Mo [Im-3m], solute Co on the (110) surface, unreconstructed, with the step along [1-11], on the vicinal (5 4 -1) surface with terraces 11.5 Å wide, one Co per 8.1 Å of step, with Co as an adatom on the terrace by r²SCAN+rVV10 on rescaled PBEsol geometries (remark: relaxed with another moment than this method's) -> magnetic moment on the Co atom 1.6 μ_B